CuAu-ordered Ga2PAs (space group P-4m2) by r²SCAN -> lattice constant a 3.929 Å, lattice constant c 5.561 Å, density 4.745 g/cm³, mean distance to the nearest neighbour 2.393 Å